Computed values

DD-r2SCANH with spin-orbit coupling gives ZnSn2O3 (Imm2) a computed band gap E_g of 2.75 eV.
HSE06 hybrid DFT predicts that (NO)2(B2F7)(BF4) (C2) has a computed band gap E_g of 5.09 eV.
HSE06 hybrid DFT gives LiSbO2 (P21/c) a computed band gap E_g of 4.15 eV.
r2SCAN meta-GGA predicts that Sr4CdSi7 (Fmm2) has a computed band gap E_g of 0.00 eV.